Simulation summary

| Formula | Symmetry | Case | Method | Remark | Result |
|---|---|---|---|---|---|
| Fe$_{4}$Ni$_{5}$Zn (001) surface | Pmmm | - | RPBE | - | RPBE-calculated hydrogen adsorption energy ΔE_H* -0.33 eV |
| Fe5Co2 | R-3m | (11-20) surface | RPBE | - | RPBE-calculated hydrogen adsorption energy ΔE_H* -0.50 eV |
| MnP-type platinum monogermanide (011) surface | - | - | RPBE | - | RPBE-calculated hydrogen adsorption energy ΔE_H* -0.03 eV; RPBE-calculated oxygen adsorption energy ΔE_O* 1.22 eV; DFT-RPBE ΔΔE_ads(H − O) -1.25 eV |
| PrNi$_{3}$Ge$_{2}$ (100) surface | C2/m | - | RPBE | - | RPBE-calculated hydrogen adsorption energy ΔE_H* -0.59 eV; RPBE-calculated sulfur adsorption energy ΔE_S* -1.871 eV; DFT-RPBE ΔΔE_ads(H − S) 1.28 eV |
| LiGdCu2As2 | P-3m1 | (0001) surface | RPBE | - | RPBE-calculated hydrogen adsorption energy ΔE_H* 0.32 eV; RPBE-calculated sulfur adsorption energy ΔE_S* -0.30 eV; DFT-RPBE ΔΔE_ads(H − S) 0.62 eV |
| CaCu$_{2}$Si (101) surface | Pnma | - | RPBE | - | RPBE-calculated hydrogen adsorption energy ΔE_H* -0.26 eV; ΔE$_{ads}$(OH) at the RPBE level -0.99 eV; DFT-RPBE adsorption energy of atomic hydrogen minus that of OH 0.73 eV |
| SrMg9Ag3 | C2/m | - | RPBE | - | RPBE-calculated hydrogen adsorption energy ΔE_H* -0.205 eV; ΔE$_{ads}$(CO) at the RPBE level -0.54 eV; DFT-RPBE adsorption energy of atomic hydrogen minus that of CO 0.34 eV |
| TiCu2 | Cmcm | (010) surface, slab: large | RPBE | - | RPBE-calculated hydrogen adsorption energy ΔE_H* -0.377 eV |
| chalcopyrite silver indium sulfide (110) surface | - | - | RPBE | relaxed again to a volume 9% larger than its try's | RPBE-calculated hydrogen adsorption energy ΔE_H* 0.39 eV |
| BaPdIn$_{2}$Sn (112) surface | I4mm | - | RPBE | - | RPBE-calculated hydrogen adsorption energy ΔE_H* 0.03 eV; ΔE$_{ads}$(OH) at the RPBE level -0.48 eV; DFT-RPBE adsorption energy of atomic hydrogen minus that of OH 0.51 eV |
| NiPtGe$_{2}$ (11-1) surface | P2$_{1}$/m | - | RPBE | - | RPBE-calculated hydrogen adsorption energy ΔE_H* -0.05 eV; ΔE$_{ads}$(CO) at the RPBE level -1.36 eV; DFT-RPBE adsorption energy of atomic hydrogen minus that of CO 1.32 eV |
| Mn12Ge4N3 | P4/m | (001) surface | RPBE | - | RPBE-calculated hydrogen adsorption energy ΔE_H* -0.29 eV; DFT-RPBE ΔΔE_ads(H − N) 0.05 eV |
| Ba$_{2}$Mg$_{17}$ (10-11) surface | R-3m | - | RPBE | - | RPBE-calculated hydrogen adsorption energy ΔE_H* -0.21 eV; RPBE-calculated sulfur adsorption energy ΔE_S* -2.27 eV; DFT-RPBE ΔΔE_ads(H − S) 2.05 eV |
| Pd$_{3}$Se$_{4}$ (001) surface | C2/m | - | RPBE | - | RPBE-calculated hydrogen adsorption energy ΔE_H* 0.17 eV |
| MgHf$_{4}$N$_{5}$ (001) surface | I4/m | - | RPBE | - | RPBE-calculated hydrogen adsorption energy ΔE_H* -0.327 eV |
| niobium diantimonide (20-1) surface | C2/m | - | RPBE | - | RPBE-calculated hydrogen adsorption energy ΔE_H* 0.14 eV |
| B2 HfRu (110) surface | - | - | RPBE | - | RPBE-calculated hydrogen adsorption energy ΔE_H* -0.849 eV |
| Hf5Ga3 | P63/mcm | (11-22) surface | RPBE | - | RPBE-calculated hydrogen adsorption energy ΔE_H* -1.13 eV; ΔE$_{ads}$(OOH) at the RPBE level 1.996 eV; DFT-RPBE adsorption energy of atomic hydrogen minus that of OOH -3.12 eV |
| AuCu3-type UGe$_{3}$ (111) surface | - | - | RPBE | - | RPBE-calculated hydrogen adsorption energy ΔE_H* 0.57 eV; RPBE-calculated chlorine adsorption energy ΔE_Cl* -1.53 eV; DFT-RPBE ΔΔE_ads(H − Cl) 2.10 eV |
| CuGeAsS (11-20) surface | R3m | - | RPBE | - | RPBE-calculated hydrogen adsorption energy ΔE_H* 0.03 eV |
| L12 FePt$_{3}$ (111) surface | Pm-3m | - | RPBE | - | RPBE-calculated hydrogen adsorption energy ΔE_H* -0.35 eV; RPBE-calculated sulfur adsorption energy ΔE_S* -1.414 eV; DFT-RPBE ΔΔE_ads(H − S) 1.06 eV |
| Hf$_{2}$C (0001) surface | P-3m1 | slab: large | RPBE | - | RPBE-calculated hydrogen adsorption energy ΔE_H* -1.304 eV |
| Hf$_{2}$Mn (311) surface | Fd-3m | - | RPBE | - | RPBE-calculated hydrogen adsorption energy ΔE_H* -1.05 eV; RPBE-calculated nitrogen adsorption energy ΔE_N* -3.32 eV; DFT-RPBE ΔΔE_ads(H − N) 2.27 eV |
| Pd$_{3}$S$_{4}$ (0001) surface | R-3m | - | RPBE | - | RPBE-calculated hydrogen adsorption energy ΔE_H* 0.07 eV; ΔE$_{ads}$(OOH) at the RPBE level 4.367 eV; DFT-RPBE adsorption energy of atomic hydrogen minus that of OOH -4.30 eV |
| NbNiGe (210) surface | Pnma | - | RPBE | - | RPBE-calculated hydrogen adsorption energy ΔE_H* -0.66 eV; RPBE-calculated sulfur adsorption energy ΔE_S* -1.93 eV; DFT-RPBE ΔΔE_ads(H − S) 1.28 eV |
| TaReC | P4/nmm | (001) surface | RPBE | - | RPBE-calculated hydrogen adsorption energy ΔE_H* -0.033 eV |
| Li4Pd3Ga | R3m | (0001) surface, slab: large | RPBE | - | RPBE-calculated hydrogen adsorption energy ΔE_H* -0.32 eV; RPBE-calculated sulfur adsorption energy ΔE_S* -1.772 eV; DFT-RPBE ΔΔE_ads(H − S) 1.45 eV |
| SrNi5P2 | Immm | (103) surface | RPBE | - | RPBE-calculated hydrogen adsorption energy ΔE_H* -0.58 eV; RPBE-calculated sulfur adsorption energy ΔE_S* -1.84 eV; DFT-RPBE ΔΔE_ads(H − S) 1.26 eV |
| InAlBi$_{2}$ (110) surface | I-42d | - | RPBE | relaxed again to a volume 9% larger than its try's | RPBE-calculated hydrogen adsorption energy ΔE_H* 0.52 eV |
| Pt4Ag | I4/m | (121) surface, slab: large | RPBE | - | RPBE-calculated hydrogen adsorption energy ΔE_H* -0.47 eV; RPBE-calculated sulfur adsorption energy ΔE_S* -1.604 eV; DFT-RPBE ΔΔE_ads(H − S) 1.13 eV |
| LaCu$_{5}$Sn | P6$_{3}$/mmc | - | RPBE | - | RPBE-calculated hydrogen adsorption energy ΔE_H* -0.34 eV |
| LiMn$_{2}$N$_{3}$ (001) surface | Cmc2$_{1}$ | - | RPBE | - | RPBE-calculated hydrogen adsorption energy ΔE_H* -0.40 eV; ΔE$_{ads}$(OH) at the RPBE level -0.04 eV; DFT-RPBE adsorption energy of atomic hydrogen minus that of OH -0.36 eV |